| Compound | Space group | Functional | Result |
|---|---|---|---|
| Ge₂In₃La₃Mn | P6̄2m, no. 189 | r2SCAN meta-GGA | occupation n_5d per La atom 2.2; centre of gravity of the occupied La 5d states with respect to the Fermi energy -2.26 eV; occupation n_4f per La atom 0.2; centre of gravity of the occupied La 4f states with respect to the Fermi energy -1.64 eV; occupation n_3d per Mn atom 5.5; centre of gravity of the occupied Mn 3d states with respect to the Fermi energy -3.33 eV |
| LaLiSb₂ | P4/nmm, no. 129 | r2SCAN+rVV10 | Li–Sb nearest-neighbor distance 2.80 Å; distance between nearest antimony atoms 3.08 Å; La–Sb nearest-neighbor distance 3.29 Å |